First-principles data

With DFT (r2SCAN), we obtain for the (101) surface of Co2GeAs3 in P21 an E_surf of 1.3 J m-2.
With DFT (r2SCAN), we obtain for hexagonal NbZr₂ScN₄ in P6₃/mmc a total magnetic moment per atom of 0.0 μ_B/atom.
With DFT (r2SCAN), we obtain for a tetragonal Co₂FeTi(211) slab in P4/mmm an E_vac − E_F of 4.1 eV.
Calculations on orthorhombic CoWSi in Ama2 with DFT (r2SCAN) yield a ΔH_f of -0.4 eV atom⁻¹.